{"compound": "4H-SiC", "space_group": "P6₃mc, No. 186", "system": "pair made of a magnesium-on-silicon substitution and a gallium-on-silicon substitution, 4H polytype, charge 0, spin 3/2, on the hexagonal site of Si and the quasi-cubic site of Si, about Cs symmetry, nucleus: Mg with 4 C at 2.08 to 2.17 Å, part of the defect, 2.08 Å from the atom with the most spin", "method": "DD-PBE0 on HSE06 geometries", "remark": "the isotropic part lacks core polarization", "isotropic ²⁵Mg hyperfine coupling a [MHz]": 6.96, "axial ²⁵Mg hyperfine coupling b (A∥ = a + 2b) [MHz]": 0.47}
{"compound": "alpha-quartz SiO₂", "space_group": "P3₂21, No. 154", "system": "pair made of interstitial hydrogen and a tin-on-silicon substitution, ground-state structure at each charge state q", "method": "hybrid DFT (HSE06)", "remark": "depends on the cell's size; not checked against measurements", "pressure coefficient of the transition level's height above the valence band (0/-1) [meV/GPa]": 87, "pressure coefficient of the transition level's depth below the conduction band (0/-1) [meV/GPa]": 18}
{"compound": "In-Ga-Zn oxide (amorphous, 2:1:1 metal atomic ratio)", "system": "O atom (bonded to 2 In, 1 Ga and 1 Zn; 2.78 Å from the defect) at an O vacancy holding one H (charge -1; as H on metal; the missing O was bonded to 1 Ga and 2 Zn; nearest metals Zn at 1.6 Å, Ga at 1.6 Å, Zn at 2.6 Å, Zn at 2.7 Å and Zn at 3.4 Å)", "method": "HSE06 on r2SCAN geometries", "remark": "such values missed their lab check; a learned potential made the glass; it may ionize in a larger cell; metals trap two of the electrons, and in HSE06 such forms are almost never as stable as charge +1; the sign means little, as η is near 1", "quadrupole coupling C_Q of ¹⁷O [MHz]": -3.84}
{"compound": "the reaction Zr(C2H4)Cl3* → ZrCl3* + C2H4* on Al-terminated D023-ZrAl3(110)", "method": "r2SCAN+rVV10//rev-vdW-DF2", "remark": "this method puts whole depositions too far uphill", "reaction energy (each species adsorbed separately) [eV]": 0.71}
{"compound": "In-Ga-Zn oxide (amorphous, 2:1:2 metal atomic ratio)", "system": "In atom (with a share of the trapped electrons; neighbours O at 2.10, 2.14, 2.15 and 2.24 Å; nearest metal Zn at 2.85 Å; 4.5 Å from the defect) at interstitial H (charge -1; as a hydroxyl; nearest metals In at 2.6 Å, Zn at 2.6 Å, Zn at 2.6 Å, In at 2.7 Å and In at 2.8 Å)", "method": "DFT (r2SCAN)", "remark": "such values missed their lab check, which had only other elements; a learned potential made the glass; it may ionize in a larger cell; metals trap two of the electrons, and in HSE06 such forms are almost never as stable as charge +1", "quadrupole coupling C_Q of ¹¹⁵In [MHz]": 244, "field-gradient asymmetry η": 0.62}
{"compound": "amorphous In-Ga-Zn oxide (In:Ga:Zn = 2:1:3)", "system": "Zn atom (bonded to 4 O; 3.48 Å from the defect) at an O vacancy holding one H (charge +1; as H on metal; the missing O was bonded to 1 In, 1 Ga and 2 Zn; nearest metals Zn at 1.8 Å, Zn at 1.9 Å, In at 2.2 Å, Ga at 2.3 Å and Zn at 3.4 Å)", "method": "LAK on r2SCAN geometries", "remark": "such values missed their lab check; a learned potential made the glass", "quadrupole coupling C_Q of ⁶⁷Zn [MHz]": 17.0}
{"compound": "pristine β-Si₃N₄(0001)", "system": "C atom (bonded to 3 H and N; C-N 1.50 Å; one of 3 alike) of intact adsorbed Hf(NEtMe)4, adsorbate coverage of 0.67 per nm²", "method": "PBEsol ΔSCF on r2SCAN+rVV10 geometries", "remark": "its lab check passed, but had no case like this; the surface is metastable, as it has a lower form; partly dissociated, with a bond stretched by over 18%", "core-level C 1s binding energy (from the vacuum level of the adsorbate-free surface, calibrated to one measured line) [eV]": 291.11}
{"compound": "amorphous InGaO_x (In/Ga = 3/1)", "system": "O atom (neighbours Ga at 1.86 Å (which has 5 O), In at 2.15 Å (6 O), In at 2.15 Å (6 O), In at 2.27 Å (6 O)), no defects, quench #6, broadening = 1 eV, energy calibrated to expt. ZnO peak", "method": "r2SCAN with half a core hole", "remark": "such values missed their lab check; a learned potential made the glass", "onset of the O K-edge absorption (where the cross-section reaches 0.25 Mb) [eV]": 532.10, "centroid of the O K-edge absorption (over 528 to 548 eV) [eV]": 539.16, "peak energy of the O K-edge absorption (1st of 3 peaks) [eV]": 534.2, "peak energy of the O K-edge absorption (2nd of 3 peaks) [eV]": 540.3, "peak energy of the O K-edge absorption (3rd of 3 peaks) [eV]": 542.4}